First-principles data

Sr3Ca5 [R-3m, rhombohedral], (11-20) face, 10.0 Å slab
functional: HSE06
computed band gap: 0.00 eV